We ran r2SCAN+D3(BJ)+SOC on the (100) surface of HgP2 in Pna21 (19.6 Å film) (remark: doubtful: it includes the strain energy of another functional's geometry) and found that its surface energy is 0.5 J/m².
We ran HSE on Ta4CrW3N4 in I4mm and found that its formation energy is -0.7 eV per atom.
When the (11-20) facet of Ti2Ni3Cu in P-3m1, no. 164 (4.1 Å thin film) is calculated with LDA, the work function is 4.4 eV.
When Te substituting for Ti in geikielite (MgTiO3) in R-3 (1 in 8) is calculated with SevenNet-l3i5 (machine-learned potential), the substitution energy is 7.4 eV.
We ran rVV10 on a bromine-for-tellurium substitution (site 4 of 4) in Sn4AsTe7 in P-3m1, no. 164 (1 out of 21) and found that its density of states within about 0.4 eV of the Fermi level is 0.460 states/eV per atom.
We ran GGA-PBEsol on a gallium-for-silicon substitution in W2Mo4C5Si in P3m1, no. 156 (1 out of 4) and found that its density of states within about 0.4 eV of the Fermi level is 0.365 states/eV per atom.
When NiCu3 in R-3m is calculated with SevenNet-l3i5 (machine-learned potential), the longitudinal speed of sound in a polycrystal is 4.954 km/s, the transverse speed of sound in a polycrystal is 2.370 km/s and the elastic Debye temperature is 350.8 K.
When V2Ti2O7 in C2/m, no. 12 is calculated with BEEF-vdW, the largest spin moment on one atom is 1.816 μB.